Simulation summary

crystal & symmetry & functional & remark & result & expt. \\
\hline
tetragonal CsNi(CN)$_2$Br & No. 139 & r2SCAN & - & elastic modulus c$_{11}$ 101 GPa; elastic modulus c$_{12}$ 64.4 GPa; elastic modulus c$_{13}$ 8.3 GPa; elastic modulus c$_{33}$ 29.0 GPa; elastic modulus c$_{44}$ 5.2 GPa; elastic modulus c$_{66}$ 41.2 GPa & - \\
tetragonal Hf$_2$Cu$_2$Al & No. 127 & r2SCAN & - & interband imaginary permittivity ε″ at 3 eV 12; interband imaginary permittivity ε″ at 5 eV 7.7 & - \\
CaCu5-type SrCu5 & P6/mmm & r2SCAN & - & real permittivity ε′ at 633 nm -7.8; ε$_2$ at 633 nm 9.6 & - \\
rhombohedral CoMn$_2$TiO$_6$ & No. 146 & r2SCAN+U & - & N$_v$ at room temperature 1.9e+20 per cm³; splitting between the top valence band and the next same-spin band 0.33 eV; separation of the valence-band edges of the two spin channels 1.34 eV & - \\
orthorhombic BaSn$_3$Sb$_4$ & No. 62 & r2SCAN+rVV10 & - & zz component of the Ba electric-field-gradient tensor in its principal axis system -0.65 ×10²¹ V/m²; electric field gradient asymmetry η at the barium nucleus 0.12; modulus of the barium nuclear quadrupole coupling e²Qq/h 3.71 MHz; highest Ba NQR frequency 1.86 MHz & - \\
tetragonal Ti$_4$Ni$_{15}$Zn & No. 123 & r2SCAN & - & total magnetic moment per atom 0.05 μB/atom & - \\
monoclinic CdHf(PO$_4$)$_2$ & No. 12 & r2SCAN & - & electron effective mass at 17° from [101] 0.52 mₑ; electron effective mass at 8° from [10$\bar{1}$] 0.71 mₑ; effective electron mass in the b direction 0.77 mₑ & - \\
monoclinic Ba$_6$RhIr & No. 12 & r2SCAN+rVV10 & - & average QTAIM atomic volume of Ba 48.0 Å³; average QTAIM atomic volume of Rh 42.7 Å³; average QTAIM atomic volume of Ir 43.9 Å³ & - \\
triclinic C$_9$H$_{13}$NO$_3$ & No. 2 & r2SCAN+rVV10 shifted to the HSE06 gap & - & static index of refraction (electronic only) 1.65; electronic contribution to the dielectric constant 2.71; n at 589 nm 1.66; double refraction at long wavelengths 0.102; birefringence (λ = 589 nm) 0.110; Abbe number 58 & - \\
Mg3CrTa3N8 & R-3m & HSE06 & - & theoretical minimum vertical gap between the valence and conduction bands 1.49 eV; theoretical E$_g$^SOC 1.45 eV & - \\
monoclinic BaIn$_3$Sn$_2$ & No. 12 & r2SCAN & metallic, and in good metals electrons carry most of the heat & ratio of bulk modulus to shear modulus 2.02; longitudinal sound velocity 3.08 km/s; sound velocity v$_T$ (shear mode) 1.68 km/s; average sound speed v$_{avg}$ 1.87 km/s; θ$_D$ 177 K; κ$_L$,min 0.36 W/(m K) & - \\
tetragonal CuSO$_4$ & No. 112 & r2SCAN & - & electron effective mass for density of states calculations 4.9 mₑ; N$_C$ (300 K) 2.7e+20 per cm³; energy offset of the next same-spin conduction band 4.83 eV; hole effective mass 4.7 mₑ; hole DOS effective mass 7.0 mₑ; N$_v$ at room temperature 4.7e+20 per cm³ & - \\
hexagonal Tb$_3$Ni$_{13}$B$_2$ & No. 191 & r2SCAN & - & bare conduction-electron plasma energy E$_p$ 2.64 eV; lowest plasmon frequency 14.44 eV; localised surface plasmon Q factor (−ε$_1$/ε$_2$) for 633 nm light 0.23; solar absorptance of an opaque sample 35 %; visible light transmittance of a 10 nm film 20 %; width of the hyperbolic region 0.00 eV & - \\
wurtzite ZnTe & No. 186 & r2SCAN+rVV10 & - & ab-plane effective electron mass 0.14 mₑ; electron effective mass along the c axis 0.11 mₑ & ZnTe (F-43m): electron mass = 0.12 m_e (weighted average over directions); ZnTe (cubic (Td), F-43m): electron mass = 0.12 m_e (single crystal) \\
Zr4CoPd & P4/mcc & r2SCAN & metallic, and in good metals electrons carry most of the heat & ratio of bulk modulus to shear modulus 6.05; longitudinal sound velocity 4.48 km/s; sound velocity v$_T$ (shear mode) 1.65 km/s; average sound speed v$_{avg}$ 1.87 km/s; θ$_D$ 208 K; κ$_L$,min 0.60 W/(m K) & - \\
SrAgCuSe2 & C2/m & r2SCAN shifted to the HSE06 gap & - & theoretical onset–gap separation (E$_{onset}$ − E$_{gap}$) 0.07 eV; lowest photon energy with direct absorption coefficient α$_{dir}$ ≥ 10 μm⁻¹ 2.73 eV; α$_{dir}$(589 nm) 5.0 per μm; η$_{max}$ of an ideal 0.5 μm thick solar cell (direct transitions only) 30.4 % & - \\
monoclinic YPd$_4$Sn$_3$ & No. 6 & r2SCAN & - & width of the hyperbolic region 0.00 eV; mean ε2 over 800–2500 nm (interband only, no Drude term) 44 & - \\
LaAgAs2 & Pbcm & r2SCAN & - & electronic density of states at the Fermi level N(E$_F$) 0.095 per eV per atom & - \\
tetragonal Mg$_4$HfPt$_{15}$ & No. 123 & r2SCAN & - & real permittivity ε′ at 633 nm 4.8; ε$_2$ at 633 nm 27 & - \\
hexagonal TaMnP & No. 189 & r2SCAN & - & bare conduction-electron plasma energy E$_p$ 2.56 eV; minimum unscreened plasma energy over polarizations 2.26 eV; lowest plasmon frequency 22.40 eV; solar absorptance of an opaque sample 42 %; visible light transmittance of a 10 nm film 19 %; width of the hyperbolic region 0.00 eV & - \\
monoclinic Sr$_8$RhAgAu$_2$ & No. 10 & r2SCAN & - & elastic modulus c$_{46}$ 0.0 GPa & - \\
Ge5As2Te8 & C2/m & r2SCAN+rVV10 & - & average QTAIM atomic volume of Ge 19.6 Å³; average QTAIM atomic volume of As 21.5 Å³; average QTAIM atomic volume of Te 32.6 Å³ & - \\
monoclinic Pr$_3$Si$_2$O$_7$Cl$_3$ & No. 4 & HSE06 & 4f levels left out & theoretical minimum vertical gap between the valence and conduction bands 6.41 eV & - \\
triclinic C$_{18}$H$_{12}$N$_2$O$_4$Zn & No. 2 & r2SCAN+rVV10 & - & elastic modulus c$_{11}$ 15.9 GPa; elastic modulus c$_{12}$ 15.8 GPa; elastic modulus c$_{13}$ 22.2 GPa; elastic modulus c$_{22}$ 53.3 GPa; elastic modulus c$_{23}$ 16.2 GPa; elastic modulus c$_{33}$ 47.2 GPa & - \\